First-principles data

Q: What does LDA give for a neutral As antisite on the Hg site (As<sub>Hg</sub>) in HgSnAs<sub>2</sub> (I-42d, #122) (32-atom cell, from the pure elements) (remark: doubtful: it includes the strain energy of another functional's geometry)?
A: The formation enthalpy is 1.3 eV.

Task: estimate the r²SCAN+SOC result for Zn replacing In (Zn<sub>In</sub>) in InGa<sub>2</sub>BAs<sub>4</sub> (R3m, #160) (1 in 4).
Answer: average DOS within approximately ±0.4 eV of the Fermi level 0.100 states/eV per atom

Q: What does r²SCAN give for TlIn<sub>4</sub>I<sub>5</sub> (Immm, #71)?
A: The calculated band-gap energy is 1.6 eV.

Q: What does r²SCAN+rVV10 give for a neutral Ge vacancy (next to 8 Ni) in CoNi6Ge4 (P3m1) (33-atom cell, from the pure elements) (remark: doubtful: it includes the strain energy of another functional's geometry)?
A: The formation enthalpy is 2.8 eV.

Task: estimate the SOGGA result for the TaCo(010) surface (Cmcm, #63) (8.3 Å film).
Answer: average DOS within approximately ±0.2 eV of the Fermi level 1.167 states/eV per atom

Task: estimate the r²SCAN+SOC result for the neutral H interstitial (H<sub>i</sub>) in Ca<sub>2</sub>NbPt<sub>3</sub>Ge<sub>4</sub> (P-4m2, #115) (30-atom cell, from the pure elements) (remark: doubtful: it includes the strain energy of another functional's geometry).
Answer: formation enthalpy 0.3 eV

Q: What does HISS give for the Zr<sub>2</sub>ZnN(100) surface (Cmcm, #63) (8.1 Å film) (remark: doubtful: it includes the strain energy of another functional's geometry)?
A: The surface energy per unit area is 2.3 J/m^2.

Q: What does GGA-PBEsol give for a neutral Pd vacancy (next to 4 Au and 8 Pd) in PtPd6Au (P4/mmm) (32-atom cell, from the pure elements)?
A: The formation enthalpy is 1.1 eV.

Task: estimate the rVV10 result for a sheet of ZrWMoS6 (Cm) (2 layers).
Answer: electron affinity χ 6.0 eV

Q: What does r²SCAN+D3(BJ) give for an isolated sheet of Nb<sub>7</sub>S<sub>12</sub> (C2/m, #12) (1 layer)?
A: The cleaving energy is 0.5 J/m^2.

Task: estimate the r²SCAN+rVV10 result for the MoMnGaC(11-20) surface (P-3m1, #164) (4.4 Å film).
Answer: workfunction 4.1 eV

Q: What does PET-OMat-S+D3(BJ) (machine-learned potential) give for N substituting for S (site 1 of 6) in HfZrTiS6 (P3m1) (1 in 24)?
A: The substitution energy is 1.5 eV.

Q: What does r²SCAN give for the In<sub>4</sub>GaP<sub>3</sub>As<sub>2</sub>(100) surface (Imm2, #44) (4.1 Å film)?
A: The surface energy per unit area is 0.5 J/m^2.

Q: What does GGA-PBEsol give for Cu<sub>4</sub>Ag<sub>4</sub>Al (Cm, #8)?
A: The average DOS within approximately ±0.4 eV of the Fermi level is 0.310 states/eV per atom.

Task: estimate the r²SCAN result for a Sn-for-Al substitution (Sn<sub>Al</sub>) (site 1 of 2) in rhombohedral Al<sub>2</sub>GaInS<sub>6</sub> (R3) (1 out of 6) (remark: doubtful: the moment doesn't fit the electron count, so bands are partly filled on this k-mesh).
Answer: calculated largest energy gap near the Fermi level 0.963 eV and calculated electronic gap between occupied and empty levels 0.000 eV

Task: estimate the LDA result for the YAlSi(10-10) surface (P-62m, #189) (12.1 Å film) (remark: doubtful: it includes the strain energy of another functional's geometry).
Answer: surface energy per unit area 1.5 J/m^2

Task: estimate the r²SCAN+rVV10 result for a neutral missing Cr atom (v<sub>Cr</sub>) in Mo<sub>2</sub>CrPtN (P4/mmm, #123) (30-atom cell, from the pure elements) (remark: doubtful: it includes the strain energy of another functional's geometry).
Answer: formation enthalpy 1.4 eV

Q: What does GGA-PBEsol give for a film, in (001) orientation, of TiGe (about 9 Å thick, with Hf for the outermost Ti)?
A: The average nearest-neighbor distance ⟨d<sub>NN</sub>⟩ is 2.578 Å, the vertical distance between the top and bottom atoms is 7.839 Å and the nearest-neighbor distance between a substituted site and the rest of the film is 2.616 Å.

Task: estimate the HSE result for the Cd<sub>2</sub>Zn<sub>3</sub>S<sub>4</sub>Se(010) surface (Imm2, #44) (7.9 Å film).
Answer: surface energy per unit area 0.4 J/m^2

Q: What does GGA-PBEsol give for HgZn<sub>2</sub>S<sub>2</sub>Se (P3m1, #156)?
A: The effective mass of electrons is 0.07 m₀.

Task: estimate the r²SCAN result for the (100) surface of In3Ga2As5 (C2) (9.4 Å film) (remark: doubtful: the cells may differ in a second way, such as a distortion that only some of them made, so their differences needn't come from the stated change).
Answer: ionization potential 5.1 eV

Q: What does GGA-PBEsol give for a (010)-oriented surface of brookite (TiO<sub>2</sub>) (13.8 Å film)?
A: The calculated band-gap energy is 2.3 eV.
When bulk TiO2 (brookite, Pbca) is measured, the band gap is 3.0 eV.

Q: What does HSE give for the In<sub>3</sub>Se<sub>2</sub>S<sub>2</sub>(001) surface (C2/m, #12) (13.3 Å film)?
A: The average DOS within approximately ±0.2 eV of the Fermi level is 0.174 states/eV per atom.

Q: What does MS-PBEl give for Np<sub>2</sub>SO (P4/mmm, #123)?
A: The average DOS within approximately ±0.4 eV of the Fermi level is 2.124 states/eV per atom, the DOS spin polarization near E<sub>F</sub> is 71.36 % and the maximum atom-resolved spin moment is 3.611 μ_B.

Task: estimate the GGA-PBEsol result for F replacing O (F<sub>O</sub>) (4-fold site) in Ti<sub>3</sub>O<sub>4</sub> (I4/mmm, #139) (1 in 20).
Answer: average DOS within approximately ±0.4 eV of the Fermi level 0.397 states/eV per atom

Task: estimate the HISS result for the NpS<sub>2</sub>(001) surface (P4/nmm, #129) (14.9 Å film).
Answer: maximum atom-resolved spin moment 3.607 μ_B

Task: estimate the PET-OMat-S (machine-learned potential) result for CrZrCN (R3m, #160) (remark: not the ground state).
Answer: incompressibility 232 GPa

Task: estimate the r²SCAN result for the VRh<sub>4</sub>Pt<sub>4</sub>(110) surface (I4/mmm, #139) (17.3 Å film).
Answer: workfunction 5.2 eV

Task: estimate the BLYP result for the (110) surface of V3Ni2 (I4/mmm) (3.5 Å film) (remark: doubtful: it includes the strain energy of another functional's geometry).
Answer: surface energy per unit area 2.1 J/m^2

Q: What does HSE give for a neutral missing N atom (v<sub>N</sub>) (next to 4 In) in In<sub>4</sub>Al<sub>2</sub>N<sub>5</sub>As (Cm, #8) (36-atom cell, from the pure elements) (remark: doubtful: it includes the strain energy of another functional's geometry)?
A: The formation enthalpy is 1.6 eV.

Task: estimate the r²SCAN+D3(BJ) result for the Hf<sub>2</sub>O(010) surface (Pnnm, #58) (8.5 Å film).
Answer: workfunction 4.0 eV

Task: estimate the GGA-PBEsol result for the PdNiF<sub>2</sub>(11-20) surface (R-3m, #166) (4.3 Å film).
Answer: surface energy per unit area 0.7 J/m^2